DFT results

tetragonal W5Si3 | hybrid DFT (HSE06) (remark: not checked against measurements) | specific Sharvin conductance, (001) plane 0.397 ×10¹⁵ S/m² | specific Sharvin conductance, (100) plane 0.464 ×10¹⁵ S/m² | specific Sharvin conductance, (110) plane 0.442 ×10¹⁵ S/m² | specific Sharvin conductance, (101) plane 0.427 ×10¹⁵ S/m² | specific Sharvin conductance, (111) plane 0.435 ×10¹⁵ S/m² | direction-averaged specific Sharvin conductance 0.447 ×10¹⁵ S/m²
tetragonal W2N (space group I41/amd), structure optimized with r2SCAN | hybrid DFT (HSE06) (remark: the lattice has imaginary phonons at 295 K in one or more functionals) | specific Sharvin conductance, (001) plane 0.710 ×10¹⁵ S/m² | specific Sharvin conductance, (100) plane 0.864 ×10¹⁵ S/m² | specific Sharvin conductance, (110) plane 0.859 ×10¹⁵ S/m² | specific Sharvin conductance, (101) plane 0.854 ×10¹⁵ S/m² | specific Sharvin conductance, (111) plane 0.857 ×10¹⁵ S/m²
C15 Al2Sc | DFT (PBEsol) (remark: not checked against measurements) | specific Sharvin conductance, (001) plane 0.528 ×10¹⁵ S/m² | specific Sharvin conductance, (110) plane 0.545 ×10¹⁵ S/m² | specific Sharvin conductance, (111) plane 0.545 ×10¹⁵ S/m² | direction-averaged specific Sharvin conductance 0.543 ×10¹⁵ S/m²
LaCoAl4 (space group Pmma), r2SCAN structure, axes b < c < a | LAK | specific Sharvin conductance, (001) plane 0.109 ×10¹⁵ S/m² | specific Sharvin conductance, (100) plane 0.103 ×10¹⁵ S/m² | specific Sharvin conductance, (010) plane 0.0849 ×10¹⁵ S/m² | specific Sharvin conductance, (110) plane 0.0944 ×10¹⁵ S/m² | specific Sharvin conductance, (101) plane 0.112 ×10¹⁵ S/m² | specific Sharvin conductance, (011) plane 0.0959 ×10¹⁵ S/m²
cubic Li2PtIn (space group F-43m), structure optimized with r2SCAN | hybrid DFT (HSE06) | specific Sharvin conductance, (001) plane 0.829 ×10¹⁵ S/m² | specific Sharvin conductance, (110) plane 0.788 ×10¹⁵ S/m² | specific Sharvin conductance, (111) plane 0.799 ×10¹⁵ S/m²
tetragonal TiPt8 (space group I4/mmm), structure optimized with r2SCAN | r2SCAN with spin–orbit coupling | specific Sharvin conductance, (001) plane 0.888 ×10¹⁵ S/m² | specific Sharvin conductance, (100) plane 0.804 ×10¹⁵ S/m² | specific Sharvin conductance, (110) plane 0.786 ×10¹⁵ S/m² | specific Sharvin conductance, (101) plane 0.880 ×10¹⁵ S/m² | specific Sharvin conductance, (111) plane 0.870 ×10¹⁵ S/m²
D022 Al3V, structure optimized with r2SCAN | LAK | specific Sharvin conductance, (001) plane 0.0979 ×10¹⁵ S/m² | specific Sharvin conductance, (100) plane 0.0686 ×10¹⁵ S/m² | specific Sharvin conductance, (110) plane 0.0650 ×10¹⁵ S/m² | specific Sharvin conductance, (101) plane 0.0764 ×10¹⁵ S/m² | specific Sharvin conductance, (111) plane 0.0709 ×10¹⁵ S/m²
hexagonal LaPdCd (space group P-62m), structure optimized with r2SCAN | LAK | specific Sharvin conductance, (0001) plane 0.509 ×10¹⁵ S/m² | specific Sharvin conductance, (10-10) plane 0.325 ×10¹⁵ S/m² | specific Sharvin conductance, (11-20) plane 0.325 ×10¹⁵ S/m² | specific Sharvin conductance, (10-11) plane 0.485 ×10¹⁵ S/m²
orthorhombic LaAuAl (space group Pnma), r2SCAN-optimized geometry with lattice parameters b < c < a | LAK | specific Sharvin conductance, (111) plane 0.419 ×10¹⁵ S/m²
orthorhombic PdSn4 (space group Ccce), relaxed using the r2SCAN functional, c the shortest axis and b the longest | LAK | specific Sharvin conductance, (001) plane 0.364 ×10¹⁵ S/m² | specific Sharvin conductance, (100) plane 0.374 ×10¹⁵ S/m² | specific Sharvin conductance, (010) plane 0.322 ×10¹⁵ S/m² | specific Sharvin conductance, (110) plane 0.375 ×10¹⁵ S/m² | specific Sharvin conductance, (101) plane 0.365 ×10¹⁵ S/m² | specific Sharvin conductance, (011) plane 0.372 ×10¹⁵ S/m²
HfIr3B4 (space group P63/m), r2SCAN structure | r2SCAN with spin–orbit coupling | specific Sharvin conductance, (0001) plane 0.490 ×10¹⁵ S/m² | specific Sharvin conductance, (10-10) plane 0.266 ×10¹⁵ S/m² | specific Sharvin conductance, (11-20) plane 0.264 ×10¹⁵ S/m² | specific Sharvin conductance, (10-11) plane 0.453 ×10¹⁵ S/m²
tetragonal CaNi2Ge2 (space group I4/mmm) | RPBE (remark: not checked against measurements) | specific Sharvin conductance, (001) plane 0.635 ×10¹⁵ S/m² | specific Sharvin conductance, (100) plane 0.771 ×10¹⁵ S/m² | specific Sharvin conductance, (110) plane 0.748 ×10¹⁵ S/m² | specific Sharvin conductance, (101) plane 0.774 ×10¹⁵ S/m² | specific Sharvin conductance, (111) plane 0.758 ×10¹⁵ S/m² | direction-averaged specific Sharvin conductance 0.743 ×10¹⁵ S/m²
hexagonal LaPdPb (space group P-62m), structure optimized with r2SCAN | r2SCAN with spin–orbit coupling | specific Sharvin conductance, (0001) plane 0.242 ×10¹⁵ S/m² | specific Sharvin conductance, (10-10) plane 0.134 ×10¹⁵ S/m² | specific Sharvin conductance, (11-20) plane 0.135 ×10¹⁵ S/m² | specific Sharvin conductance, (10-11) plane 0.229 ×10¹⁵ S/m²
Mg3Pd (space group P63/mmc), r2SCAN structure | hybrid DFT (HSE06) | specific Sharvin conductance, (0001) plane 0.810 ×10¹⁵ S/m² | specific Sharvin conductance, (10-10) plane 0.757 ×10¹⁵ S/m² | specific Sharvin conductance, (11-20) plane 0.735 ×10¹⁵ S/m² | specific Sharvin conductance, (10-11) plane 0.793 ×10¹⁵ S/m²
hexagonal Li5Ni3N3 (space group P-62m), structure optimized with r2SCAN | hybrid DFT (HSE06) | specific Sharvin conductance, (0001) plane 1.28 ×10¹⁵ S/m² | specific Sharvin conductance, (10-10) plane 0.120 ×10¹⁵ S/m² | specific Sharvin conductance, (11-20) plane 0.125 ×10¹⁵ S/m² | specific Sharvin conductance, (10-11) plane 1.09 ×10¹⁵ S/m²
LuPt2Si2 (space group I4/mmm) | LAK (remark: not checked against measurements; the lattice has imaginary phonons at 295 K in one or more functionals) | specific Sharvin conductance, (001) plane 0.715 ×10¹⁵ S/m² | specific Sharvin conductance, (100) plane 0.617 ×10¹⁵ S/m² | specific Sharvin conductance, (110) plane 0.603 ×10¹⁵ S/m² | specific Sharvin conductance, (101) plane 0.647 ×10¹⁵ S/m² | specific Sharvin conductance, (111) plane 0.622 ×10¹⁵ S/m² | direction-averaged specific Sharvin conductance 0.663 ×10¹⁵ S/m²